Calculated properties

Compound, Symmetry, Theory, Volume per atom [A^3/atom]
Cs2RbErO3, C2/m, r2SCAN+rVV10, 24.9
CdRuO4, P-1, r2SCAN meta-GGA, 12.3